| Compound | Space group | Case | Theory | Remark | Result |
|---|---|---|---|---|---|
| HfZrO4 | Pc | La on Hf's site next to N on O's site, polar orthorhombic phase, Hf and Zr in alternate (001) planes, charge 0, on the O site with 2 Hf at 2.12 to 2.24 Å and 2 Zr at 2.15 to 2.26 Å, atom: Hf with 6 O at 2.00 to 2.24 Å and 1 N at 2.14 Å, 2.1 Å from the defect | r2SCAN ΔSCF | such values missed their lab check, which had only other elements; the frozen core may make Hf's shifts 10 to 20% too large | ΔBE(Hf 4f) vs. defect-free bulk -0.30 eV; initial-state term of ΔE$_B$(Hf 4f) (defective minus perfect crystal) -0.24 eV; ΔE$_B$(Hf 4f) due to final-state effects (vs. the pristine host) -0.06 eV |
| HfO$_2$/Si(001) | - | Hf atom (bonded to 6 O at 2.06 to 2.42 Å; 2.1 Å from the defect's centre; 6.8 Å into the amorphous HfO2 from the interface) at an O vacancy (charge 0; 5.3 Å into the amorphous HfO2 from the interface) in a stack | HSE06 ΔSCF | atoms' shifts narrowly missed their lab check; one small model of the interface; the frozen core made Hf's shifts 21% too large in test molecules | XPS binding-energy shift of Hf 4f from the same atom's defect-free value -0.53 eV |
| hafnon (HfO$_4$Si) | - | Hf-site vanadium, charge +1, atom: Hf with 8 O at 2.11 to 2.37 Å, 3.6 Å from the defect | PBEsol ΔSCF on r2SCAN geometries | such values missed their lab check, which had only other elements; the frozen core may make Hf's shifts 10 to 20% too large | ΔBE(Hf 4f) vs. defect-free bulk 0.23 eV |
| amorphous InGaZn$_4$O$_7$ with an amorphous HfO$_2$ overlayer | - | Hf atom (bonded to 6 O at 2.01 to 2.28 Å; 2.1 Å from the defect's centre; 3.8 Å into the amorphous HfO2 from the interface) at an O vacancy (charge 0; 3.1 Å into the amorphous HfO2 from the interface) in a stack | HSE06 ΔSCF | atoms' shifts narrowly missed their lab check; one small model of the interface; includes a wider rearrangement of the stack; the frozen core made Hf's shifts 21% too large in test molecules | hafnium 4f binding energy minus its average over the interior of the amorphous HfO$_2$ lacking the defect -0.24 eV |